Calculated properties

According to AM05, Co2NiSi6 (I4/mmm) (-1% uniaxial strain along [110]) has a mean density of states in a window of roughly ±0.2 eV centred on EF of 0.253 states/eV per atom.
At the PBEsol level, Ag3Pt (Pm-3m) shows a mean density of states in a window of roughly ±0.2 eV centred on EF of 0.299 states/eV per atom and a Fermi velocity averaged over the Fermi surface of 8.209 10⁵ m/s.
According to revPBE, ReSSe (P-6m2) has a mean density of states in a window of roughly ±0.2 eV centred on EF of 0.851 states/eV per atom.
According to LDA, tantalum(IV) selenide (R-3m) (on the lattice of TaS2) has a mean density of states in a window of roughly ±0.2 eV centred on EF of 0.494 states/eV per atom and a Fermi velocity averaged over the Fermi surface of 5.945 10⁵ m/s.
According to r2SCAN, NbVN2 (Pmm2) has a mean density of states in a window of roughly ±0.2 eV centred on EF of 0.107 states/eV per atom.
At the PW91 level, SiGe (P63/mmc) shows a mean density of states in a window of roughly ±0.2 eV centred on EF of 0.360 states/eV per atom and a Fermi velocity averaged over the Fermi surface of 11.23 10⁵ m/s.
At the PBEsol level, PtCu2 (P-3m1) (on the lattice of AuCu2) shows a mean density of states in a window of roughly ±0.2 eV centred on EF of 0.372 states/eV per atom and a Fermi velocity averaged over the Fermi surface of 8.023 10⁵ m/s.
According to r2SCAN, Li4Au2AgAl (R-3m) has a mean density of states in a window of roughly ±0.2 eV centred on EF of 0.303 states/eV per atom.
According to WC, HfPtSi2 (Pmn21) (on the lattice of TiPtSi2) has a mean density of states in a window of roughly ±0.2 eV centred on EF of 0.292 states/eV per atom.
At the PBEsol level, MgSnSb2 (Ima2) shows a mean density of states in a window of roughly ±0.2 eV centred on EF of 0.454 states/eV per atom.
According to PBE, TaSi (P63/mmc) has a mean density of states in a window of roughly ±0.2 eV centred on EF of 0.835 states/eV per atom.
According to r2SCAN+rVV10, CdB4Ga (Pmmm) has a mean density of states in a window of roughly ±0.2 eV centred on EF of 0.233 states/eV per atom.
At the LDA level, HfNb3 (P4/mmm) shows a mean density of states in a window of roughly ±0.2 eV centred on EF of 1.514 states/eV per atom and a Fermi velocity averaged over the Fermi surface of 4.140 10⁵ m/s.
At the PBE level, InGaAs2 (R-3m) (on the lattice of InGaTe2) shows a mean density of states in a window of roughly ±0.2 eV centred on EF of 0.773 states/eV per atom and a Fermi velocity averaged over the Fermi surface of 6.113 10⁵ m/s.
At the PBEsol level, La2MoN2O2 (P-6m2) (at 6 GPa) shows a mean density of states in a window of roughly ±0.2 eV centred on EF of 0.317 states/eV per atom and a max. atomic spin moment ms of 0.754 μB.
At the LDA level, HfMoN2 (P-3m1) (remark: doubtful) shows a mean density of states in a window of roughly ±0.2 eV centred on EF of 0.259 states/eV per atom.